DFT results

At the r2SCAN+rVV10 level, NMe3 adsorbed on bare Mo(110) (undissociated, 0.89 molecules/nm²) shows a shortest N_ads–Mo_surf bond distance of 2.40 Å and a maximum change in C–N bond length upon adsorption of 0.030 Å.